First-principles data

At the rev-vdW-DF2//r2SCAN+rVV10 level, the ligand transfer F* + B(CH3)3 → CH3* + BF(CH3)2, which hands CH3 to a top Zn atom (originally bonded to 5 F) on ZnF2(110) (1.65 nm² cell) (remark: not checked against measurements) shows an adsorption energy of the unreacted molecule (negative = exothermic) of -0.59 eV, an E_rxn, isolated reactants to isolated products of 0.46 eV, an energy of the adsorbed product state with respect to the separated reactants of -0.17 eV and a reaction energy of the product desorption step of 0.63 eV. According to r2SCAN on HSE06 geometries, the (F_N–Mn_Ga) defect complex in α-gallium nitride (charge +1, spin 5/2, about Cs symmetry, nucleus: N with 3 Ga at 1.90 to 1.92 Å and 1 Mn at 2.03 Å, 2.03 Å from the atom with the most spin) has a quadrupolar coupling constant CQ for nitrogen-14 of -1.32 MHz and a Voronoi atomic spin population ρ of 0.076 electrons. According to LAK on r2SCAN geometries, an O atom (neighbours Ga at 1.83 Å (which has 3 O), Ga at 1.88 Å (4 O), Zn at 2.17 Å (4 O); 3.16 Å from the defect) at an O vacancy holding one H (charge 0; as H on metal; the missing O was bonded to 2 Ga and 2 Zn; nearest metals Ga at 1.8 Å, Ga at 2.0 Å, Zn at 2.1 Å, Zn at 2.7 Å and Zn at 2.8 Å) in amorphous Ga-Zn-O with Ga:Zn = 2:1 (remark: not checked against measurements; a learned potential made the glass; this form is never the stable one in HSE06) has a ¹⁷O isotropic hyperfine coupling constant of -53.7 MHz, a smallest-magnitude principal value of the ¹⁷O hyperfine tensor of -46.6 MHz, an intermediate-magnitude ¹⁷O A-tensor principal component of -46.9 MHz and a ¹⁷O hyperfine principal value (largest in magnitude) of -67.5 MHz. At the ωB97X-D3(BJ) level, gaseous TiCl4(thf) (name: tetrachloro(tetrahydrofuran)titanium) shows a θ_max(Cl–Ti–O) of 178 degrees. According to r2SCAN with semicore states, an O atom (bonded to 1 Ga and 3 Zn at 1.88 to 2.07 Å) in amorphous Ga-Zn-O with Ga:Zn = 1:5 (defect-free, quenched sample 5) (remark: such values missed their lab check; a learned potential made the glass) has an oxygen-17 quadrupolar coupling C_Q of -2.66 MHz. At the rev-vdW-DF2 level, the dissociation of adsorbed H2 into 2 H adatoms on Ir(211) with CH2CHCH2 preadsorbed at 1.8 nm⁻² (1.09 nm² cell) (remark: this method missed its lab check on clean surfaces' barriers; it may split as it lands; the saddle is mainly another motion than the bond's breaking) shows an ETS − EIS, with the adsorbed reactant as initial state of 0.21 eV. According to r2SCAN with half a core hole, an O atom (neighbours Ga at 1.98 Å (which has 5 O), In at 2.08 Å (5 O), In at 2.16 Å (6 O)) in amorphous In-Ga-O with In:Ga = 2:1 (defect-free, quenched sample 4, 1 eV broadening, energy scale calibrated to ZnO's measured peak) (remark: not checked against measurements; a learned potential made the glass) has an O K-edge σ_abs at peak 1 of 2 of 1.04 Mb and an O K-edge XANES peak height (absolute cross section, 2nd of 2 peaks) of 1.12 Mb. According to hybrid DFT (HSE06), Al on Sc's site next to Zr on Sc's site in cubic Sc2O3 (Ia-3) (in its lowest form at each charge) (remark: the supercell may bias an open shell's anisotropy; not checked against measurements) has a (0/-1) charge transition level above the VBM at -1.5% hydrostatic volume change of 5.202 eV, a (0/-1) charge transition level above the VBM at +1.5% hydrostatic volume change of 5.104 eV, a charge transition level ε(0/-1) relative to the VBM at -2% biaxial strain in the (001) plane, most favorable defect orientation of 5.157 eV, a charge transition level ε(0/-1) relative to the VBM at +2% biaxial strain in the (001) plane, most favorable defect orientation of 4.992 eV, a defect level E(0/-1) − Ev in the most stable orientation, uniaxially stressed along [110] to -1% strain of 5.142 eV and a defect level E(0/-1) − Ev in the most stable orientation, uniaxially stressed along [110] to +1% strain of 5.106 eV. At the DD-r2SCAN level, Hf on Ga's site in zinc-blende GaP (F-43m) (net spin 0 μB at charge +1 and 1 μB at charge 0) (remark: such values missed their lab check) shows a vertical emission energy for radiative electron capture at charge state +1 of 0.71 eV, an E_abs for electron photoemission to the conduction band from q = 0 (vertical) of 0.89 eV, a vertical luminescence energy for valence-band hole capture, initial defect charge 0 of 1.46 eV and a vertical photoionization energy for hole emission from charge state +1 of 1.65 eV. At the DFT (r2SCAN) level, cleavage on the (110) plane of CdS (F-43m) (remark: this method missed its lab check; leaves out plastic flow and lattice trapping) shows a mode I critical stress intensity factor from the Griffith criterion, minimized over crack-front directions of 0.214 MPa m^0.5 and a maximum Griffith mode-I fracture toughness over crack-front directions of 0.238 MPa m^0.5. At the DFT (r2SCAN) level, monoclinic Ni3Sn4 (C2/m) (Ni3Sn4-type structure, axes b < c < a, β = 105°, in shear on (001) along [010], other stresses relaxed) shows a volume strain εV under 17% applied shear strain of 1.9 %, a volume strain εV under 17.5% applied shear strain of 2.0 %, a volume strain εV under 17.9% applied shear strain of 2.2 %, a volume strain εV under 18.4% applied shear strain of 3.4 %, a volume strain εV under 19.2% applied shear strain of 4.0 % and a volume strain εV under 21% applied shear strain of 4.3 %. At the r2SCAN+rVV10 level, the reaction Mn* + 2 Cl* + CH3SH(g) → Mn vacancy + MnCl(SCH3)(g) + HCl(g) at a top Mn atom (originally bonded to 5 Cl) on MnCl2(10-14) (1.58 nm² cell) (remark: this method missed its lab check on which materials etch) shows an overall ΔE per removed atom of 3.54 eV. According to hybrid DFT (HSE06), N_O + H near the interface of amorphous SiO2 on amorphous InGaZnO4 (3.0 Å into the amorphous InGaZnO4 from interface 1) (remark: one site in one model; the passivant doesn't stay bonded at the defect) has a total spin magnetic moment (q = +6) of 0.00 μB. At the DD-PBE0 on HSE06 geometries level, C on N's site next to Mg on Al's site in wurtzite AlN (P63mc) (charge +1, spin 1/2, about C1 symmetry, nucleus: Mg with 3 N at 1.99 to 2.05 Å and 1 C at 2.37 Å, part of the defect, 2.37 Å from the atom with the most spin) (remark: this charge is never the stable one; the isotropic part lacks core polarization) shows an isotropic hyperfine constant a(²⁵Mg) of -4.51 MHz and an axial component b of the ²⁵Mg hyperfine tensor (A∥ = A_iso + 2b) of -1.56 MHz. According to DFT (r2SCAN), a near-interface interstitial H atom in the pseudomorphic Al0.5Ga0.5N-on-GaN(0001) stack (6.3 Å into the Al0.5Ga0.5N from interface 1, the Ga face, (0001), of GaN against Al0.5Ga0.5N, bonded to 1 Ga + 1 N at charge +1, bonded to 1 Al + 2 Ga at charge -1) (remark: one site in one model; its depth differs with its charge; the same calculation in HSE06 missed its lab check) has an ε(+1/-1) − E_VBM, GaN of 2.28 eV. According to DFT (r2SCAN), an In atom (with a share of the trapped electrons; neighbours O at 2.18, 2.21, 2.21, 2.25 and 2.36 Å; nearest metal In at 2.89 Å; 3.93 Å from the defect) at interstitial H (charge -1; as a hydroxyl; nearest metals In at 2.6 Å, In at 2.7 Å, In at 2.8 Å, Zn at 3.2 Å and In at 3.2 Å) in amorphous mixed oxide of indium, gallium and zinc in the atomic proportions 4:1:1 (remark: such values missed their lab check, which had only other elements; a learned potential made the glass; it may ionize in a larger cell; metals trap two of the electrons, and in HSE06 such forms are almost never as stable as charge +1) has a C_Q(¹¹⁵In) of 202 MHz and an asymmetry ηQ of the quadrupole coupling tensor of 0.26. According to PBEsol ΔSCF on r2SCAN+rVV10 geometries, an O atom (bonded to H and Si, and to Hf of the surface; donating an H bond to O) of intact adsorbed SiMe3(OH) on OH-terminated amorphous HfO2 (6.7 OH nm⁻²) (coverage 0.84 per nm²) (remark: not checked against measurements; one small patch, and a learned potential made the glass) has a core-level O 1s binding-energy shift (relative to O bonded to H and Si in gaseous SiMe3(OH)) of -1.32 eV. According to r2SCAN molecular dynamics, the recoil ejection of H from the surface of amorphous Si2N2O with 1.7 NH2, 3.4 OH and 3.4 NH per nm² (kick along the outward normal to the H atom, which has 1 H-N bond to the surface and is outermost, 1.18 nm² cell at 0 K, one trajectory after a recoil of 5.65 eV) (remark: a learned potential made the glass) has a peak retarding force on the recoiling hydrogen atom of 5.32 eV/Å, an outward normal displacement of H at peak force of 0.62 angstrom, an ejection angle from the surface normal as the H clears the surface of 43 degrees, a tangential kinetic energy of the hydrogen atom as it breaks free of the surface of 0.20 eV, a kinetic energy Ek of the slab as the hydrogen atom comes free of the surface of 0.19 eV and a maximum atomic displacement in the slab as the H atom clears the surface of 0.29 angstrom. According to DFT (r2SCAN), a Zn atom (bonded to 4 O; 2.62 Å from the defect) at interstitial H (charge -1; as a hydroxyl; nearest metals Zn at 2.6 Å, Zn at 2.6 Å, Zn at 2.6 Å, Ga at 2.6 Å and Zn at 2.8 Å) in amorphous mixed oxide of indium, gallium and zinc in the atomic proportions 1:3:6 (remark: such values missed their lab check; a learned potential made the glass; it may ionize in a larger cell; metals trap two of the electrons, and in HSE06 such forms are almost never as stable as charge +1; includes a lasting rearrangement of the glass) has a ⁶⁷Zn NMR quadrupolar coupling parameter C_Q of -19.1 MHz and an asymmetry ηQ of the quadrupole coupling tensor of 0.72. At the rev-vdW-DF2 level, Al(CH3)2Cl(ads) on (Al,Ir)-terminated IrAl(110) (Ir precoverage = 15.6 atoms/nm²) (1.02 nm² cell) (remark: a bond is so stretched that an adsorbate may be little more than its pieces; an adsorbed state may be short-lived; it may split as it lands) shows a r(Al–Cl) within the adsorbate of 2.31 angstrom. At the HSE06 on r2SCAN geometries level, cubic SrTiO3 (Pm-3m) doped with Ta on 12.5% of the Ti sites (2.1×10²¹ cm⁻³) (periodic array of neutral dopants, at the undoped r2SCAN lattice, no spin-orbit coupling) (remark: this method missed its lab check; forms that distort the whole host were lower) shows a calculated energy gap change of the dopant-free host with an equal number of excess electrons in a homogeneous neutralizing background of 0.125 eV, an optical mass of the pristine host at the same free-electron density with compensating jellium of 0.715 mₑ and a bare plasma energy of the jellium-doped host at the same electron density of 2.01 eV. According to PBEsol ΔSCF on r2SCAN+rVV10 geometries, a C atom (in C5HCuF6O2; bonded to H and 2 C) of the adsorbed product of the step Si-H* + Cu(hfac)2 → Si-Cu(hfac)* + Hhfac on Si(100)-(2×1), with one H on each dimer atom (coverage 0.85 per nm²) (remark: its lab check passed, but had no case like this; the product may have lower forms) has a C 1s core ionization energy (relative to the vacuum level of the surface with no adsorbate, calibrated using one experimental peak) of 289.22 eV. According to harmonic transition-state theory on rev-vdW-DF2, *CH2CHCH2 → *CH2CHCH + *H over Pt(111) (remark: this method missed its lab check on barriers) has a lg(k_fwd/s⁻¹) at 200 °C of 5.3, a lg(k_fwd/s⁻¹) at 300 °C of 6.6, a lg(k_fwd/s⁻¹) at 400 °C of 7.6 and a base-10 logarithm of the per-site reverse rate constant in s⁻¹ at 300 °C and unit coverages of 6.5. According to DD-r2SCAN, the (Mg_Al–Vac_Al) defect complex in α-aluminum oxide (in its lowest form at each charge) (remark: the pair may not be bound; the supercell may bias an open shell's anisotropy; not checked against measurements) has a minimum principal component of the elastic dipole tensor, charge state -2, Fermi level at the valence band maximum (positive for expansion) of 10.2 eV, an intermediate principal double-force moment of the defect (elastic dipole, positive = expansive), charge -2, Fermi level at the top of the valence band of 18.4 eV and a highest elastic dipole principal value for the defect with charge -2, Fermi level at the top of the valence band (expansion positive) of 22.4 eV.